Calculated properties

We ran rev-vdW-DF2 on adsorbed IrF on Ir(100) and found that its shortest bond from adsorbate Ir to surface Ir is 2.55 Å and its Ir-F bond length within the adsorbate is 1.86 Å.